## magnesium telluride (space group F-43m, No. 216)
GLLB-SC results
calculated lowest direct bandgap: 4.483 eV
experimental value: band gap 3.4 eV (zincblende, direct, low temperature)

## AuCsRbSb (space group P2_1/m, No. 11)
DFT-PBEsol results
remark: doubtful
total (electronic + ionic) dielectric constant: 12.9

## AsIn7P6 (space group R3m, No. 160)
DFT-PBEsol results
lowest optical phonon frequency at Γ (imaginary shown as negative): 28.41 cm-1
isotropic average of the lattice thermal conductivity tensor at 300 K: 29.49 W/(m·K)
300 K lattice thermal conductivity (LTC) transverse to the c axis: 31.23 W/(m·K)
lattice thermal conductivity parallel to c (300 K): 26.00 W/(m·K)
average κ_L at 300 K (isotopically pure): 29.63 W/(m·K)

## I6RhTlZn (space group P312, No. 149), cell parameters taken from TlCdRhI6
PET-MAD-S 1.6 (machine-learned potential) results
lowest optical phonon frequency at Γ (imaginary shown as negative): 20.23 cm-1